compound, symmetry, system, method, remark, isotropic hyperfine parameter a for ²⁷Al [MHz], b(²⁷Al) = (A∥ − A_iso)/2 [MHz]
AlN (aluminum nitride), -, "vacancy on the N sublattice paired with a S substitutional on N, charge +1, spin 1/2, about C1 symmetry, nucleus: Al with 2 N at 1.87 to 1.88 Å and 1 S at 2.27 Å, with the most spin", DD-PBE0 on HSE06 geometries, the isotropic part lacks core polarization, 287, 22.4
α-alumina, #167, "Y substitutional on Al paired with a Ca substitutional on Al, charge 0, spin 1/2, about C1 symmetry, nucleus: Al with 6 O at 1.81 to 1.98 Å, 1.96 Å from the atom with the most spin", r2SCAN on HSE06 geometries, the isotropic part lacks core polarization, -14.5, -0.47